| crystal | space group | system | method | remark | result |
|---|---|---|---|---|---|
| additional iridium atom in the amorphous Pd₇₈Cu₆Si₁₆ matrix | - | geometry-optimized from the largest cavities, site average | DFT (r2SCAN) | a learned potential made the glass | Bader charge of Ir (at rest) -0.67 e; Bader volume of Ir (at rest) 17.8 Å³; magnetic moment of Ir (at rest) 0.0 μB; distance from Ir to its nearest atom (at rest) 2.37 Å |
| amorphous InGaZnO4 | - | O atom (bonded to 1 In, 2 Ga and 1 Zn; 3.63 Å from the defect) at an O vacancy (charge 0; the missing O was bonded to 1 In, 1 Ga and 2 Zn; nearest metals Ga at 1.8 Å, In at 2.3 Å, Zn at 2.5 Å, Zn at 2.5 Å and Zn at 3.2 Å) | HSE06 on r2SCAN geometries | such values missed their lab check; a learned potential made the glass | quadrupole coupling C_Q of ¹⁷O -1.29 MHz |
| AlClI₂(ads) → AlI₂(ads) + Cl(ads) on CoAl(110) with mixed Al/Co termination | - | - | harmonic transition-state theory on RPBE//rev-vdW-DF2 | an adsorbate has partly split | log10 of the forward rate constant in s⁻¹ (200 °C) 1.3; log10 of the forward rate constant in s⁻¹ (300 °C) 3.3; log10 of the forward rate constant in s⁻¹ (400 °C) 4.8 |
| W(110) (clean surface) | - | inhibitor layer of 1-hexyne (bound by BuCCH → C6H9* + ½ H2), lateral cell area: 1.48 nm² | optB88-vdW//r2SCAN+rVV10 | r2SCAN+rVV10 missed its lab check on layers' densities and losses; the full layer's count is a toss-up | saturation coverage (until sites run out or further molecules gain over 2.0 eV less than the first) 6.1 molecules per nm² |
| t-phase HfO₂ (P42/nmc) with 6.25% Sc (cation-site basis) and 1.56% compensating O vacancies (O-site basis) | - | in-plane cell vectors of the polar phase's (111) plane scaled by 0% biaxial strain, own orientation of lowest energy, one special quasi-random Hf₃₀Sc₂O₆₃ cell | HSE06 on r2SCAN+rVV10 geometries | not checked against measurements; the tetragonal cell is distorted, and is tetragonal only on average | computed band gap (counting any defect levels) 5.86 eV |
| germanium (100)-(2×1) surface with one OH group and one hydrogen atom per dimer and the groups lined up on one side of the row | - | band of the O-H stretch of hydrogen-bonded OH bonded to Ge (one mode per cell) at the reacting site after the step O-H* + Hf(NMe2)4 → O-Hf(NMe2)3* + HNMe2, lateral cell size 1.3 nm² | r2SCAN+rVV10 | not checked against measurements; this method's intensities are noisy on Si and Ge, and weak ones by twofold or more; the product may have lower forms | infrared intensity (per cell, field normal to the surface) 240 km/mol |
| a-TiO₂ (4.1 OH/nm²) | - | MoO2Cl2 adsorbed on a full inhibitor layer of bis(dimethylamino)dimethylsilane (bound by SiMe2(NMe2)2 + H* → SiC4H12N* + C2H7N; 2.0 per nm²), less one molecule per cell,, 1.46 nm² surface unit cell, gas-phase pressure of 10 Pa | transition-state theory on r2SCAN+rVV10 | not checked against measurements; one patch of a glass that a learned potential made; with estimated vibrations | log10 of the equilibrium fractional coverage by the intact molecule, ignoring reactions (400 °C) -5.3 |
| the gas-phase dissociation SiMe3(Me-amd) → SiMe2(Me-amd) + CH3 | - | Me-amd: N,N'-dimethylacetamidinato | ωB97M-V//ωB97X-D3(BJ) | not checked against measurements | bond dissociation energy at 0 K 3.60 eV |
| rutile TiO₂ supercell (16 formula units) containing 1 oxygen vacancy and 1 Mg substituting for Ti | - | stress-free Cm structure, most stable atomic arrangement found, ideal rutile cell setting (a ≤ b) | DFT (PBEsol) | not checked against measurements; undoped rutile TiO2 comes out much too soft; includes local shifts around the defects | mean polar displacement of Ti along a 0.022 Å; mean polar displacement of Ti along b 0.022 Å; mean polar displacement of Ti along c 0.068 Å |
| gas-phase dissociative electron attachment e⁻ + SiCl4(NHMe2) → SiCl3(NHMe2)⁻ (as loosely held pieces) + Cl | - | - | ωB97M-V//ωB97X-D3(BJ) | not checked against measurements | thermochemical threshold energy at 0 K 1.50 eV |
| amorphous multicomponent oxide with In, Ga and Zn cations in a mole ratio of 3:1:2 | - | O atom (bonded to 1 In and 2 Ga; 2.80 Å from the defect) at interstitial H (charge -1; as H on metal; nearest metals Ga at 1.8 Å, In at 1.8 Å, Zn at 2.9 Å, In at 3.0 Å and In at 3.3 Å) | HSE06 on r2SCAN geometries | such values missed their lab check; a learned potential made the glass; usually not the lowest form at this charge | quadrupole coupling C_Q of ¹⁷O 5.36 MHz |
| amorphous multicomponent oxide with In, Ga and Zn cations in a mole ratio of 2:1:3 | - | In atom (bonded to 4 O; to 5 O without the defect; 2.53 Å from the defect) at an O vacancy holding two H (charge +2; as one H on metal and a hydroxyl; the missing O was bonded to 1 In and 3 Zn; nearest metals Zn at 1.7 Å, Zn at 2.2 Å, Zn at 2.2 Å, In at 2.5 Å and Zn at 3.0 Å) | DFT (r2SCAN) | such values missed their lab check, which had only other elements; a learned potential made the glass | quadrupole coupling C_Q of ¹¹⁵In 435 MHz; field-gradient asymmetry η 0.78 |
| slab of Si(111) whose top-layer atoms are each capped with one H | - | etch step (*Si)3Si• + HBr(g) → (*Si)3SiBr + H(g) (the dangling bond taking Br from HBr), periodic slab with a lateral area of 1.15 nm² | r2SCAN+rVV10 | - | zero-point correction to the activation barrier (from the adsorbed state) -0.09 eV; zero-point correction to the transition-state energy (relative to the separated reactants) -0.11 eV; zero-point correction to the adsorption energy before reaction -0.02 eV; zero-point correction to the reaction energy (from the separated reactants to the separated products) -0.13 eV |
| gaseous Ta(NtBu)H | - | name: (tert-butylimido)hydridotantalum | binary-encounter-Bethe (BEB) theory on Hartree-Fock orbitals with an ωB97M-V threshold | not checked against measurements; Hartree-Fock's electronic state may differ from DFT's; a ground state's spin is unsure; spin-contaminated; lacks the spin-orbit correction | total electron-impact ionization cross section at 8 eV 0.553 Å²; total electron-impact ionization cross section at 10 eV 1.34 Å²; total electron-impact ionization cross section at 12 eV 2.34 Å²; total electron-impact ionization cross section at 15 eV 4.47 Å²; total electron-impact ionization cross section at 20 eV 8.68 Å²; total electron-impact ionization cross section at 30 eV 14.3 Å² |
| Si-O hydrolysis aided by F⁻ (aqueous, SiO₂ modeled as the cluster Si(OH)₃-OSiH₃) | - | extra explicit waters: 3, etchant: 1 M, mechanism: associative | DLPNO-CCSD(T)/CBS//B3LYP-D4 plus ωB97M-V/SMD solvation | this method missed its lab check; the change with temperature is unreliable | log10 of the Eyring rate per bond in s⁻¹ (80 °C, 1 mol/L of etchant) -0.2 |
| TiN(100)-supported Pt_4 cluster (bare support) | - | most stable configuration found, no reaction with the surface | RPBE | the same calculation in r2SCAN+rVV10 missed its lab check; a larger cell may hold a lower, longer shape | binding energy per atom against isolated adatoms (positive if bound) 0.53 eV; energy to detach one atom as an isolated adatom 0.61 eV; energy per atom relative to the bulk metal 0.86 eV; binding energy per atom against free atoms (positive if bound) 3.97 eV; energy to split into adsorbed clusters of 2 and 2 atoms 1.24 eV |
| adsorbed NbBr₅ on Si-terminated NbSi₂(101̄2) | - | - | RPBE//rev-vdW-DF2 | the same calculation in rev-vdW-DF2 missed its lab check; some starts fell apart, so it may be short-lived | adsorption energy (negative if bound) -1.08 eV; formation energy (against Nb(s), HBr(g) and H2(g)) -4.51 eV |
| diffusion of subsurface H toward the Si-terminated CoSi₂(111) surface | - | from the most stable absorbed state of H at depth 2.58–5.16 Å to that at depth ≤ 2.58 Å, at 2.0 atoms/nm², tunneling ignored | RPBE + harmonic transition-state theory on rescaled rev-vdW-DF2 geometries and vibrations | not checked against measurements; the thin clean slab is slightly more stable with its upper planes slid | log10 of the rate constant in s⁻¹ (200 °C) 11.5; log10 of the rate constant in s⁻¹ (300 °C) 11.9; log10 of the rate constant in s⁻¹ (400 °C) 12.1 |
| gaseous AlF(OH)2⁻ | - | doublet, anion of: fluorodihydroxoaluminium | ωB97X-D3(BJ) | - | zero-point energy 0.776 eV; lowest harmonic wavenumber 152 cm-1; highest harmonic wavenumber 3918 cm-1 |
| Cu_5 on β-Mo₂N-structured tetragonal W₂N(001), bare surface | - | before reaction with the surface | DFT (PBEsol) | the same calculation in r2SCAN+rVV10 missed its lab check; a much lower form may have been missed; the surface is metastable, as it has a lower form | energy of the heaped or upright form less the flat-lying form 2.89 eV |
| tantalum rhodium phosphide TaRhP | Pnma | r2SCAN-relaxed structure, b < a < c | DFT (r2SCAN) | - | mean Fermi velocity 3.27 ×10⁵ m/s |
| decomposition of adsorbed SiF(CH₃)₃ to adsorbed SiF(CH₃)₂ and adsorbed CH₃ on the Ru(0001) surface | - | - | optB88-vdW//rev-vdW-DF2 | the same calculation in rev-vdW-DF2 missed its lab check | activation barrier from the adsorbed reactant 1.09 eV; energy of the transition state relative to the gas-phase reactant 0.51 eV |
| polar orthorhombic Hf₀.₅Zr₀.₅O₂ (space group 29) with a cation-site Te fraction of 12.5% | - | fully relaxed Hf₁₄Zr₁₄Te₄O₆₄ supercell, one special quasi-random structure | DFT (PBEsol) | not checked against measurements | Hill bulk modulus 199 GPa; Hill shear modulus 99 GPa |
| γ′-AlCu₃ | - | r2SCAN-optimized geometry with lattice parameters a < c < b | HSE06 + Boltzmann transport with a constant mean free path | the same calculation in r2SCAN missed its lab check | ordinary weak-field Hall coefficient at 295 K (negative if electron-like) (field along a) 0.496 ×10⁻¹⁰ m³/C; ordinary weak-field Hall coefficient at 295 K (negative if electron-like) (field along b) 0.443 ×10⁻¹⁰ m³/C; ordinary weak-field Hall coefficient at 295 K (negative if electron-like) (field along c) 0.400 ×10⁻¹⁰ m³/C; ordinary weak-field Hall coefficient at 295 K (negative if electron-like) (averaged over directions) 0.446 ×10⁻¹⁰ m³/C |